Q: What does r2SCAN+rVV10 give for an isolated slab with 8 metal-atom layers built from bulk ferroelectric Pca21 Hf0.5Zr0.5O2 in the (101) orientation (polar axis c, Hf and Zr in alternate planes, 1×2 cell, with 1 × (OH⁻ added on the positive face and H⁺ added on the negative face) per 74 Å² cell) (remark: not checked against measurements)?
A: The ECN of cation layer 1 from the P+ surface is 5.2, the ECN of cation layer 2 from the P+ surface is 6.4, the ECN of cation layer 3 from the P+ surface is 6.7, the ECN of cation layer 4 from the P+ surface is 6.7, the ECN of cation layer 5 from the P+ surface is 6.6 and the ECN of cation layer 6 from the P+ surface is 6.7.

Q: What does scalar-relativistic r2SCAN give for the Be + Mn system (two neutral atoms in free space) (lowest electronic state found, spin-unrestricted)?
A: The ⟨S²⟩(R = 1.4 Å) is 4.12, the ⟨S²⟩(R = 1.5 Å) is 4.26, the ⟨S²⟩(R = 1.6 Å) is 4.44, the ⟨S²⟩(R = 1.8 Å) is 9.00, the ⟨S²⟩(R = 2 Å) is 9.11 and the ⟨S²⟩(R = 2.2 Å) is 9.20.

Task: estimate the HSE06 on r2SCAN+rVV10 geometries result for Hf0.5Zr0.5O2 with the antipolar Pbca structure (clamped to the polar phase's (111) plane at -1% biaxial strain, in its own lowest orientation, one quasi-random Hf16Zr16O64 cell) (remark: not checked against measurements).
Answer: ΔE_HOMO relative to the polar Pca2_1 film, aligned at the anions -0.13 eV and conduction-band-minimum shift from the polar Pca21 film's value, anion-aligned -0.16 eV

Q: What does RPBE//rev-vdW-DF2 give for Ru(cyclo[C(CH2CH2)CHCHCHCH])(EtCp) adsorbed on Ru(10-11) (remark: the same calculation in rev-vdW-DF2 missed its lab check; some starts fell apart, so it may be short-lived)?
A: The formation energy, ΔE_form, using solid Ru, CH4 gas and H2 gas as references is 15.58 eV.

Q: What does PBE0-D3(BJ) on r2SCAN+rVV10 geometries give for the reaction Ge-O + H2 → Ge-H + H-O of one molecule with one Ge-O bond in amorphous-phase GeO2 (at one 1.75 Å bond picked as typical, with the attacked Ge bonded to 4 O, and the leaving O to 2 Ge at an angle of 132° to the bond) (remark: the same calculation in r2SCAN+rVV10 missed its lab check on reaction energies; a learned potential made the glass; reducing the cations instead may be far more favourable)?
A: The energy change on reaction, starting from the free gas and the gas-free glass (negative when favoured) is 0.42 eV.

Q: What does HSE06 give for Zn-substituted wurtzite BeO (33.3% cation-site substitution) (stress-free, one quasi-random Be32Zn16O48 cell, single domain) (remark: not checked against measurements)?
A: The elastic stiffness C11 is 324 GPa, the elastic stiffness C12 is 127 GPa, the elastic stiffness C13 is 111 GPa, the elastic stiffness C33 is 341 GPa and the elastic stiffness C44 is 90 GPa.

Q: What does transition-state theory on rev-vdW-DF2//r2SCAN+rVV10 give for the reaction MoCl5 → MoCl4* + Cl* at a full inhibitor layer of HCOOH (bound by HCOOH + OH* → CHO2* + H2O; 4.5 per nm²), less one molecule per cell, on amorphous Al2O3 film surface with an areal OH density of 7.2/nm² (1.11 nm² cell, gas at 10 Pa) (remark: not checked against measurements; from a constrained structure, not a true saddle; one patch of a glass that a learned potential made; the product can fall back, so it assumes a further step that takes 1 s; the slab has a lower form; with estimated vibrations)?
A: The base-10 logarithm of the per-site net rate in s⁻¹ at 250 °C, assuming no competing reactions is -20.5, the base-10 logarithm of the per-site net rate in s⁻¹ at 400 °C, assuming no competing reactions is -19.0 and the base-10 logarithm of the per-site net rate in s⁻¹ at 550 °C, assuming no competing reactions is -18.0.

Task: estimate the r2SCAN+rVV10 result for an unsupported (0001) nanosheet of 6 cation layers taken from the wurtzite polymorph of ZnO (P6_3mc) (2×2 cell, with 2 × (F⁻ added on the positive face and H⁺ added on the negative face) per 36 Å² cell) (remark: not checked against measurements).
Answer: γ_surf (mean of both faces, relative to the crystal and free HF at 0 K) 0.46 J/m² and energy above the bulk hexagonal wurtzite phase (P63mc) plus free HF at 0 K 85.6 meV per cation

Task: estimate the ωB97X-D3(BJ) result for the gas-phase reaction HfCp2Cl2 + Si(O)(OSiH3)2 → Hf(OSi(OSiH3)2(cyclo[CHCHCHCHCH]))CpCl2 (second reactant: a molecular model of a silanone, which is an Si=O; surface modeled: silica).
Answer: activation entropy at 298 K and 1 bar relative to the separated reactants on the singlet surface -199.2 J/(mol K) and zero-point energy correction to the activation enthalpy from separated reactants (singlet pathway) -0.7 kJ/mol

Task: estimate the HSE06 ΔSCF on r2SCAN+rVV10 geometries result for a Sn atom (in C4H12N2Sn; bonded to 2 N, and to 2 Cl of the surface) of reacted Sn(NMe2)4 (split into C4H12Cl2N2Sn (with Cl2 from the slab, with no bond to the surface) and 2 × C2H6N (on Si)) on Si(100)-(2×1), with one Cl on each dimer atom (coverage 0.85 per nm²) (remark: not checked against measurements; other products may be lower; less sure, as electrons probably drifted into a level that the hole pulls down).
Answer: core-level Sn 3d5/2 binding-energy shift (relative to Sn bonded to 4 N in gaseous Sn(NMe2)4) 0.78 eV

Task: estimate the r2SCAN-D4//ωB97X-D3(BJ) result for the WF2 + H channel of gas-phase WHF2 dissociation (remark: not checked against measurements; a ground state's spin is unsure).
Answer: energy required to break the bond at T = 0 K 2.93 eV

Task: estimate the r2SCAN-D4//ωB97X-D3(BJ) result for gaseous GeH2(OH2) (name: aquadihydridogermanium) (remark: not checked against measurements).
Answer: vertical ionization potential 8.38 eV, ionization energy (adiabatic) 7.64 eV, adiabatic EA with the anion optimized to a complex of weakly interacting fragments 1.16 eV and anion vertical detachment energy (anion consists of loosely bound fragments) 1.73 eV